DFT results

monoclinic Sc3In2P3N2 (C2/m); HSE12s (remark: doubtful: it includes the strain energy of another functional's geometry); energy of mixing from In2Sc3N5 and In2Sc3P5 in the C2/m structure: 205.7 meV/atom